{"compound": "HfScCS", "space_group": "P-3m1", "method": "r²SCAN", "absolute value of the nuclear quadrupole coupling constant of hafnium [MHz]": 51.4, "maximum hafnium nuclear quadrupole resonance (NQR) frequency [MHz]": 11.0, "electric field gradient Vzz at S [×10²¹ V/m²]": 2.39, "EFG asymmetry parameter η at the S site": 0.00, "absolute value of the nuclear quadrupole coupling constant of sulfur [MHz]": 4.02, "maximum sulfur nuclear quadrupole resonance (NQR) frequency [MHz]": 2.01}
{"compound": "BiBa4S2", "space_group": "Cmcm", "method": "r2SCAN+rVV10", "absolute value of the nuclear quadrupole coupling constant of sulfur [MHz]": 1.55, "maximum sulfur nuclear quadrupole resonance (NQR) frequency [MHz]": 0.823}
{"compound": "Pd2NiMg3", "space_group": "P4/mmm", "method": "r²SCAN", "absolute value of the nuclear quadrupole coupling constant of palladium [MHz]": 24.9, "maximum palladium nuclear quadrupole resonance (NQR) frequency [MHz]": 7.46}
{"compound": "BiSbTe3", "space_group": "R3m", "method": "r2SCAN+rVV10", "absolute value of the nuclear quadrupole coupling constant of antimony [MHz]": 4.28, "maximum antimony nuclear quadrupole resonance (NQR) frequency [MHz]": 1.28}
{"compound": "Bi5HfLa3", "space_group": "P6_3/mcm", "method": "r2SCAN+rVV10", "absolute value of the nuclear quadrupole coupling constant of hafnium [MHz]": 1296, "maximum hafnium nuclear quadrupole resonance (NQR) frequency [MHz]": 278}
{"compound": "SrZn2N2", "space_group": "P-3m1", "method": "r²SCAN", "absolute value of the nuclear quadrupole coupling constant of zinc [MHz]": 7.30, "maximum zinc nuclear quadrupole resonance (NQR) frequency [MHz]": 2.19, "electric field gradient Vzz at N [×10²¹ V/m²]": -0.55, "EFG asymmetry parameter η at the N site": 0.00, "absolute value of the nuclear quadrupole coupling constant of nitrogen [MHz]": 0.271, "maximum nitrogen nuclear quadrupole resonance (NQR) frequency [MHz]": 0.203}
{"compound": "MoCeCa2O6", "space_group": "P2_1/c", "method": "r2SCAN+U", "absolute value of the nuclear quadrupole coupling constant of molybdenum [MHz]": 6.15, "maximum molybdenum nuclear quadrupole resonance (NQR) frequency [MHz]": 1.83}
{"compound": "Cu2PdSr", "space_group": "Pmmn", "method": "r²SCAN", "absolute value of the nuclear quadrupole coupling constant of palladium [MHz]": 86.1, "maximum palladium nuclear quadrupole resonance (NQR) frequency [MHz]": 25.8, "electric field gradient Vzz at Cu [×10²¹ V/m²]": 6.19, "EFG asymmetry parameter η at the Cu site": 0.04, "absolute value of the nuclear quadrupole coupling constant of copper [MHz]": 32.9, "maximum copper nuclear quadrupole resonance (NQR) frequency [MHz]": 16.5}
{"compound": "Sn4NiSr", "space_group": "Cmcm", "method": "r²SCAN", "absolute value of the nuclear quadrupole coupling constant of nickel [MHz]": 3.14, "maximum nickel nuclear quadrupole resonance (NQR) frequency [MHz]": 1.60}
{"compound": "double perovskite NbGdBa2O6", "space_group": "I4/m", "method": "r²SCAN", "absolute value of the nuclear quadrupole coupling constant of gadolinium [MHz]": 0.775, "maximum gadolinium nuclear quadrupole resonance (NQR) frequency [MHz]": 0.387, "electric field gradient Vzz at Nb [×10²¹ V/m²]": 0.25, "EFG asymmetry parameter η at the Nb site": 0.00, "absolute value of the nuclear quadrupole coupling constant of niobium [MHz]": 1.92, "maximum niobium nuclear quadrupole resonance (NQR) frequency [MHz]": 0.320}
{"compound": "CrCoLi2O4", "space_group": "P2/m", "method": "r2SCAN+U", "absolute value of the nuclear quadrupole coupling constant of chromium [MHz]": 3.74, "maximum chromium nuclear quadrupole resonance (NQR) frequency [MHz]": 2.07}
{"compound": "NaCuIn2Te4", "space_group": "I-4", "method": "r2SCAN+rVV10", "absolute value of the nuclear quadrupole coupling constant of copper [MHz]": 6.59, "maximum copper nuclear quadrupole resonance (NQR) frequency [MHz]": 3.30, "electric field gradient Vzz at Te [×10²¹ V/m²]": -38.4, "EFG asymmetry parameter η at the Te site": 0.49}
{"compound": "CoCuLaBaO5", "space_group": "P4mm", "method": "r2SCAN+U", "absolute value of the nuclear quadrupole coupling constant of lanthanum [MHz]": 52.8, "maximum lanthanum nuclear quadrupole resonance (NQR) frequency [MHz]": 11.3, "electric field gradient Vzz at Cu [×10²¹ V/m²]": -11.1, "EFG asymmetry parameter η at the Cu site": 0.00, "absolute value of the nuclear quadrupole coupling constant of copper [MHz]": 58.8, "maximum copper nuclear quadrupole resonance (NQR) frequency [MHz]": 29.4}
{"compound": "Cu6Pd12Hf", "space_group": "R-3", "method": "r²SCAN", "absolute value of the nuclear quadrupole coupling constant of copper [MHz]": 3.77, "maximum copper nuclear quadrupole resonance (NQR) frequency [MHz]": 1.95}
{"compound": "CuLaSi2", "space_group": "Cmcm", "method": "r²SCAN", "absolute value of the nuclear quadrupole coupling constant of copper [MHz]": 1.96, "maximum copper nuclear quadrupole resonance (NQR) frequency [MHz]": 1.04}
{"compound": "CsSrPuCl6", "space_group": "P-31c", "method": "r2SCAN+U", "absolute value of the nuclear quadrupole coupling constant of strontium [MHz]": 13.5, "maximum strontium nuclear quadrupole resonance (NQR) frequency [MHz]": 2.23, "electric field gradient Vzz at Cl [×10²¹ V/m²]": 3.26, "EFG asymmetry parameter η at the Cl site": 0.76, "absolute value of the nuclear quadrupole coupling constant of chlorine [MHz]": 6.44, "maximum chlorine nuclear quadrupole resonance (NQR) frequency [MHz]": 3.51}
{"compound": "K2Mg(SO4)2·2H2O", "space_group": "P-1", "method": "r²SCAN", "absolute value of the nuclear quadrupole coupling constant of magnesium [MHz]": 6.31, "maximum magnesium nuclear quadrupole resonance (NQR) frequency [MHz]": 1.74, "electric field gradient Vzz at S [×10²¹ V/m²]": -1.70, "EFG asymmetry parameter η at the S site": 0.01, "absolute value of the nuclear quadrupole coupling constant of sulfur [MHz]": 2.86, "maximum sulfur nuclear quadrupole resonance (NQR) frequency [MHz]": 1.43}
{"compound": "NiVO4", "space_group": "Imma", "method": "r2SCAN+U", "absolute value of the nuclear quadrupole coupling constant of vanadium [MHz]": 4.70, "maximum vanadium nuclear quadrupole resonance (NQR) frequency [MHz]": 1.01}
{"compound": "AuSrBaGe3", "space_group": "Fmmm", "method": "r²SCAN", "absolute value of the nuclear quadrupole coupling constant of strontium [MHz]": 6.98, "maximum strontium nuclear quadrupole resonance (NQR) frequency [MHz]": 1.16}
{"compound": "Ba3PdIn3Sn2", "space_group": "P-62m", "method": "r²SCAN", "absolute value of the nuclear quadrupole coupling constant of palladium [MHz]": 96.4, "maximum palladium nuclear quadrupole resonance (NQR) frequency [MHz]": 28.9, "electric field gradient Vzz at In [×10²¹ V/m²]": -4.70, "EFG asymmetry parameter η at the In site": 0.42, "absolute value of the nuclear quadrupole coupling constant of indium [MHz]": 87.7, "maximum indium nuclear quadrupole resonance (NQR) frequency [MHz]": 14.4}
{"compound": "InIr2Mg2Sc5", "space_group": "P4/mbm", "method": "r²SCAN", "absolute value of the nuclear quadrupole coupling constant of indium [MHz]": 141, "maximum indium nuclear quadrupole resonance (NQR) frequency [MHz]": 23.5}
{"compound": "CdMgBaBr6", "space_group": "P-31c", "method": "r2SCAN+rVV10", "absolute value of the nuclear quadrupole coupling constant of bromine [MHz]": 106, "maximum bromine nuclear quadrupole resonance (NQR) frequency [MHz]": 54.0}
{"compound": "AgTiHf2", "space_group": "P4/mmm", "method": "r²SCAN", "absolute value of the nuclear quadrupole coupling constant of titanium [MHz]": 1.94, "maximum titanium nuclear quadrupole resonance (NQR) frequency [MHz]": 0.415, "electric field gradient Vzz at Ag [×10²¹ V/m²]": -4.68, "EFG asymmetry parameter η at the Ag site": 0.00}
{"compound": "orthorhombic perovskite CrLaO3", "method": "r2SCAN+U", "absolute value of the nuclear quadrupole coupling constant of chromium [MHz]": 0.693, "maximum chromium nuclear quadrupole resonance (NQR) frequency [MHz]": 0.349}